Computed values

a-SiO2 with 2.1 OSiMe3 nm⁻² and 2.1 OH nm⁻², recoil ejection of OH from the surface, 1.45 nm² cell, 0 K, initial velocity along the outward normal given to the whole OH unit, which is anchored by 1 O-Si bond and whose O sits 4.09 Å below the top atom
functional: r2SCAN molecular dynamics
remark: not checked against measurements; may be off, as the trajectory didn't conserve energy well; a learned potential made the glass
outward E_kin of OH after escape (estimate for 8.33 eV recoil): 0.22 eV